cubic HgPd [#198]
functional: r²SCAN
states at the Fermi level: 0.41 per eV per atom

orthorhombic Hf2Pd4Si4Zr [#71]
functional: r²SCAN
states at the Fermi level: 0.16 per eV per atom

cubic Al12Ti [#204]
functional: r²SCAN
states at the Fermi level: 0.66 per eV per atom

MgCr2Pd8 [C2/m]
functional: r²SCAN
states at the Fermi level: 0.78 per eV per atom

MnGaSi [I4/mmm]
functional: r²SCAN
states at the Fermi level: 0.42 per eV per atom

Zr4RuBi2 [I4/mcm]
functional: r²SCAN
states at the Fermi level: 0.78 per eV per atom

orthorhombic FeIrO8Rh2 [#65]
functional: r2SCAN+U
states at the Fermi level: 0.41 per eV per atom

orthorhombic Al10Ir2Y [#63]
functional: r²SCAN
states at the Fermi level: 0.30 per eV per atom